Simulation summary

With r2SCAN, we obtain for I_As in AlAs a nearest-neighbour distance d_NN of I (neighbour: Al), charge +2 of 2.81 angstrom, an off-center displacement of I (charge state +2) of 0.02 angstrom, a nearest-neighbour distance d_NN of I (neighbour: Al), charge +1 of 2.78 angstrom, an off-center displacement of I (charge state +1) of 0.10 angstrom, a nearest-neighbour distance d_NN of I (neighbour: Al), charge 0 of 2.77 angstrom and an off-center displacement of I (charge state 0) of 0.08 angstrom.